First-principles data

When cleavage fracture on a (10$\bar{1}$0) plane decorated with Zn_Al substitutional defects in AlN (P6$_{3}$mc) (WZ phase, Zn coverage of the plane 1.62 nm⁻² = 1 per 4 primitive surface cells, cell charge q = 0, interlayer distance at the cut 1.79 Å, both surfaces Al–N terminated) is calculated with r2SCAN (remark: not checked against measurements), the change in the rigid work of separation per Zn atom (from the pure crystal's) is -1.71 eV, the peak traction (in rigid separation) is 42.0 GPa and the relative change in the peak traction (from the pure crystal's) is -5.6 %.